DFT results

* reaction Ta(N(CH3)2)(NH)* → Ta(N(CH3)2)N* + H* on N-terminated ε-TaN(10-11): rev-vdW-DF2 (remark: this method puts whole depositions too far uphill) reaction energy (each species adsorbed separately) -0.80 eV
* single cobalt adatom at the B-type step edge, with its triangular microfacet, on platinum (111): GGA-PBEsol distance to the nearest Pt atom (at the step's foot) 2.41 Å, Bader charge (at the step's foot) 0.54 e, magnitude of its Hirshfeld spin moment (at the step's foot) 2.18 μB
* the gas-phase reaction Cu(OH) → Cu + OH: r²SCAN-D4//PBE0-D3(BJ) (remark: not checked against measurements) bond dissociation enthalpy at 298 K 314.4 kJ/mol
* L12 Al3Zr(111) under a thin melt-quenched SiO2 layer, layer of 39 atoms per nm², mean of 2 samples, 116 Å² surface cell: r²SCAN (remark: a learned potential made the layer) mean Al-O bond length between added atoms and the substrate 1.81 Å, mean Al-Si bond length between added atoms and the substrate 2.64 Å, mean Zr-O bond length between added atoms and the substrate 2.22 Å
* amorphous SiO2 on amorphous InGaZnO4, O atom (bonded to 1 Zn at 1.95 Å and 2 In at 2.01 to 2.08 Å; 5.7 Å into the amorphous InGaZnO4 from the interface) in a stack: r²SCAN ΔSCF on HSE06 geometries (remark: atoms' shifts narrowly missed their lab check; one small model of the interface) core-level O 1s binding-energy shift (relative to the mean line inside the amorphous InGaZnO4) -0.33 eV
* a-InGaZnO4 (cooling rate 270 K/ps), O atom (bonded to 1 Ga and 2 Zn; 2.50 Å from the defect) at interstitial H (charge +1; as a hydroxyl; nearest metals Zn at 2.6 Å, In at 2.6 Å, In at 2.7 Å, Ga at 3.4 Å and Ga at 3.4 Å): HSE06 on r²SCAN geometries (remark: such values missed their lab check; a learned potential made the glass) quadrupole coupling C_Q of ¹⁷O 5.30 MHz
* alpha-quartz SiO2, iron substitutional on silicon, charge -1, spin 5/2, about C2 symmetry: HSE net spin on all the Fe atoms 4.26 electrons, net spin on all the O atoms 0.69 electrons, net spin on all the Si atoms 0.06 electrons
* W2NiB2 [Immm], r2SCAN structure, axes a < b < c: r²SCAN mean Fermi velocity 4.37 ×10⁵ m/s